## low-cristobalite SiO2(101) (single-silanol coverage: 4.9 nm⁻²), band of the Hf-O stretch of OH bonded to Hf and O (mixed with the skeletal bend at O bonded to Hf and O; one mode per cell) at the reacting site after the step O-HfCl3* + H2O2 → O-HfCl2(OOH)* + HCl (earlier: HfCl4 binds at O-H and loses Cl as HCl), 1.6 nm² per periodic cell
HSE06-D3(BJ) results
remark: such values missed their lab check in r2SCAN+rVV10; the product may have lower forms; less sure, as it couples to atoms that were held
harmonic frequency: 312 cm-1